r²SCAN+rVV10 run on SrCaHf2O6 [Imm2, No. 44], In-on-Hf substitution, site fraction 1/6 finished: calculated widest band gap in the vicinity of the Fermi level = 4.795 eV, calculated highest occupied to lowest unoccupied eigenvalue gap = 0.000 eV
OFR2 run on In3PAs2 [P2_1, No. 4], neutral As monovacancy (site 1 of 2), 24-atom supercell finished: calculated highest occupied to lowest unoccupied eigenvalue gap = 0.000 eV
r²SCAN run on thortveitite (scandium disilicate), Pd-on-Sc substitution, site fraction 1/8 finished: total magnetization of the cell = 1 Bohr magnetons, maximum spin magnetic moment on a single atom = 0.648 Bohr magnetons
r²SCAN+SOC run on Ca2Ir2GaAl [C2/c, No. 15] finished: N(E) within ~0.4 eV of EF = 0.392 states/eV per atom
r²SCAN+D3(BJ)+SOC run on Pt5Se8Te2 [P-3m1], neutral Pt vacancy (site 2 of 3), 45-atom cell finished: N(E) within ~0.4 eV of EF = 0.246 states/eV per atom
HSE06 run on ordered Cs0.4Li0.6At(0 1 0) surface [C2/m, No. 12], 7.2 Å thick finished: electron affinity = 1.98 eV
r²SCAN run on In4P2AsSb [Cm, No. 8], neutral Cu in an interstitial position, relative to the pure elements, supercell of 32 atoms (remark: doubtful) finished: formation energy = 1.64 eV
r²SCAN+SOC run on Mg6LaCu2 [P4/mmm, No. 123], Ca-on-Mg substitution (site 2 of 3), site fraction 1/24 finished: N(E) within ~0.4 eV of EF = 0.521 states/eV per atom
HSE06 run on YNbSi [I4/mmm, No. 139] finished: N(E) within ~0.2 eV of EF = 0.820 states/eV per atom
r²SCAN run on cubic Laves phase ScNi2, Hf-on-Sc substitution, site fraction 1/8 finished: substitution energy E_sub = 0.10 eV
r²SCAN run on Y3Fe8Ni [R-3m, No. 166], neutral Y monovacancy (20-fold site), relative to the pure elements, supercell of 36 atoms finished: formation energy = 3.83 eV
LDA run on LaSnSe [P4/nmm], (100) surface, 16.7 Å film (remark: doubtful: it includes the strain energy of another functional's geometry) finished: surface energy γ = 0.97 J/m²
GGA-PBEsol run on SrAgAuSiTe3Se [P1] finished: incompressibility = 27 GPa
GGA-PBEsol run on SrMgAuAg [R3m, No. 160] finished: incompressibility = 44 GPa
rev-vdW-DF2 run on Sn2PtS4Se2 [Cm, No. 8], freestanding sheet, 1-layer slab finished: electron effective mass m* = 0.78 m0
TASK run on Rb2TcBr2I4 [C2/m, No. 12] finished: calculated E_gap = 0.00 eV
GGA-PBEsol run on NiIn3 [P4_2/mnm, No. 136] finished: V/N = 20.7 Å³ per atom
TASK run on ordered MgBr0.5I1.5 [Pm, No. 6], freestanding sheet, 2-layer finished: mh* (harmonic average over directions) = 0.558 m0
r²SCAN+D3(BJ) run on Rh8Sn [I4/mmm], (001) surface, 5.8 Å film finished: surface energy γ = 2.74 J/m²
HSE06 run on ScAl2N3 [I-4m2], Sn substituting for Al, 1 in 10 finished: calculated widest band gap in the vicinity of the Fermi level = 3.473 eV, calculated highest occupied to lowest unoccupied eigenvalue gap = 0.000 eV
r²SCAN run on Ca4SnP(1 0 1) surface [P4/mmm, No. 123], 4.1 Å thick finished: calculated E_gap = 0.00 eV
HSE06 run on K2CaSnO4 [P2/m], S substituting for O (next to 1 Ca and 2 Sn), 1 in 16 finished: calculated widest band gap in the vicinity of the Fermi level = 3.524 eV, calculated highest occupied to lowest unoccupied eigenvalue gap = 3.524 eV
B1WC run on MgZnGa4O8 [R3m, No. 160], neutral O self-interstitial, 28-atom supercell finished: calculated widest band gap in the vicinity of the Fermi level = 3.533 eV, calculated highest occupied to lowest unoccupied eigenvalue gap = 3.533 eV; vs expt.: undoped Zn0.5Mg0.5Ga2O4 (alloy, spinel, Fd-3m): optical gap = 4.75 eV (single crystal, optical absorption)
GGA-PBEsol run on Ca2Ru3O8 [P1, No. 1], F-on-O substitution (site 7 of 8), site fraction 1/16 (remark: doubtful) finished: substitution energy E_sub = -0.56 eV
r²SCAN+D3(BJ)-ATM run on TiSi3C4 [Amm2, No. 38], Hf-on-Ti substitution, site fraction 1/6 (remark: doubtful: the cell isn't fully relaxed) finished: substitution energy E_sub = 0.65 eV
HSE06 run on Ga3Al4N7 [R-3m, No. 166], In-on-Ga substitution (site 1 of 2), dopant: In, 16.7% finished: calculated widest band gap in the vicinity of the Fermi level = 3.871 eV, calculated highest occupied to lowest unoccupied eigenvalue gap = 3.871 eV
r²SCAN+SOC run on Ca2Pd4CuAs3 [P-4m2, No. 115], neutral Pd monovacancy (site 1 of 3), 30-atom supercell finished: N(E) within ~0.4 eV of EF = 0.472 states/eV per atom
PET-OMat-S (machine-learned potential) run on Mn3SiGe [R-3m, No. 166] finished: V/N = 13.3 Å³ per atom
rVV10 run on WMoS2Te2 [P2/m, No. 10] finished: V/N = 22.4 Å³ per atom
LDA run on InGa5P6 [P2, No. 3] finished: calculated widest band gap in the vicinity of the Fermi level = 1.391 eV, calculated highest occupied to lowest unoccupied eigenvalue gap = 1.391 eV
HSE06 run on Sn3Ge2Si7 [Cm, No. 8] (remark: doubtful: the average over energy may be far from the value at the Fermi level itself, and can even change the other way) finished: N(E) within ~0.4 eV of EF = 0.037 states/eV per atom
r²SCAN run on ScPd7Ga2 [I4/mmm, No. 139], Li-on-Pd substitution (4-fold site), dopant: Li, 7.14% finished: unit cell dimension a = 4.041 angstrom, lattice constant c = 19.71 angstrom, mean dopant-site bond length (CN = 4) = 2.589 angstrom, volume change per atom = 0.254 %